Calculated properties

With LAK on r²SCAN geometries, we obtain for an O atom (bonded to 2 In and 1 Ga at 1.82 to 2.27 Å) in amorphous 3:2:1 indium-gallium-zinc oxide (pristine structure from quench run 6) (remark: such values missed their lab check; a learned potential made the glass) a quadrupole coupling C_Q of ¹⁷O of 4.86 MHz.

With dielectric-dependent r²SCAN hybrid on r²SCAN geometries, we obtain for In_Si at the Si core of the 90° Shockley partial dislocation in carborundum [F-43m] (Burgers vector 1/6⟨112⟩, line along ⟨110⟩, glide plane (111), core structure: glide set, with the double-period reconstruction, one defect per 12.3 Å of line) (remark: the same calculation in r2SCAN missed its lab check in Si) a binding energy to the dislocation (positive if they attract, Fermi level at mid-gap, charge +1 at the core and -1 in the bulk) of 1.18 eV.

Calculations on the reaction N-H* + Si(OMe)4 → N-Si(OMe)3* + MeOH (first ligand exchange) on β-Si3N4(0001) functionalized with 6.0 NH2 and 6.0 NH per square nanometer (A_cell = 1.50 nm²) with transition-state theory on HSE06-D3(BJ)//r²SCAN+rVV10 with a CCSD(T) cluster correction (remark: r2SCAN+rVV10 missed its lab check on barriers; a higher saddle may lie on the way) yield a log10 of the rate constant of crossing the barrier in s⁻¹ (from the adsorbed state, 100 °C) of -3.1, a log10 of the rate constant of crossing the barrier in s⁻¹ (from the adsorbed state, 200 °C) of 0.1, a log10 of the rate constant of crossing the barrier in s⁻¹ (from the adsorbed state, 300 °C) of 2.3 and a log10 of the rate constant of crossing the barrier in s⁻¹ (from the adsorbed state, 400 °C) of 3.8.

Calculations on N on O's site next to a vacancy of Y in cubic Y2O3 [Ia-3] (charge +4, C1 symmetry, local vibrational mode: the 2nd highest of 6) with DFT-r2SCAN yield a share of the mode's kinetic energy (on the defect's N) of 0.71, a share of the mode's kinetic energy (on an O 1.27 Å from the defect's N) of 0.14, a share of the mode's kinetic energy (on an O 1.26 Å from the defect's N) of 0.13 and an angle of the motion from a ⟨100⟩ direction (for the defect's N) of 18 degrees.

With DFT-HSE06, we obtain for a threefold-coordinated Si atom with one dangling bond and three N neighbours, near the interface between Si3N4 and the polar faces of Al0.25Ga0.75N (1.0 Å into the amorphous Si3N4 from interface 2, the N face, (000-1), of Al0.25Ga0.75N against Si3N4, total charge 0, reaction: Si• + HF → Si-F + H) (remark: one path at one site in one model; not checked against measurements) a reaction energy from separated reactants to separated products of -0.64 eV.

With r²SCAN ΔSCF on r²SCAN+rVV10 geometries, we obtain for an Al atom (in C2H5Al; bonded to C, and to 2 N and Ga of the surface) of reacted AlEt3 (split into C2H5Al (on Ga and N) and 2 × C2H5 (on Ga)) on clean GaN(10-10) surface (surface concentration Γ = 1.01 nm⁻²) (remark: not checked against measurements; other products may be lower) a core-level Al 2p3/2 binding-energy shift (relative to Al bonded to 3 C in gaseous AlEt3) of 0.22 eV, an initial-state part of the Al 2p3/2 shift (relative to Al bonded to 3 C in gaseous AlEt3) of 1.90 eV and a final-state (screening) part of the Al 2p3/2 shift (relative to Al bonded to 3 C in gaseous AlEt3) of -1.68 eV.

Calculations on AlH3(N(CH3)3) adsorbed on Al-terminated RuAl(100) precovered with 2.5 (EtCp) per nm² (slab cell with a surface area of 1.61 nm²) with rev-vdW-DF2 (remark: this method missed its lab check on clean surfaces; the layer rearranges into a higher form than its reference, and a lower one may exist; the search may have missed a lower arrangement of the layer; the clean surface's cell may differ in width) yield a change in adsorption energy from the clean surface (positive if weaker) of 0.66 eV.

With PBE0-D3(BJ)//ωB97X-D3(BJ), we obtain for gas-phase ligand exchange between MoHCl4 and SiH4 to form MoH2Cl3 and SiH3Cl (remark: not checked against measurements) a reaction enthalpy at 298 K of -35.4 kJ/mol.